{"formula": "AgNi(CN)4", "sg": "Cmcm", "xc": "r2SCAN+rVV10", "density [g/cm³]": 2.84, "energy above competing phases [meV/atom]": 545, "cohesive energy [eV/atom]": 5.28}
{"formula": "C5HfZr5", "sg": "C2/m", "case": "(20-1) surface plane", "xc": "r2SCAN meta-GGA", "surface energy [J/m2]": 1.85}
{"formula": "ordered BiSbTe1.5Se1.5", "sg": "R3m", "case": "neutral Sb vacancy defect", "xc": "r2SCAN+rVV10", "change of the net moment by a vacancy [μB]": 0.00}
{"formula": "BeSb2Sn", "sg": "I-42d", "xc": "HSEsol", "net moment [μB/atom]": 0.00}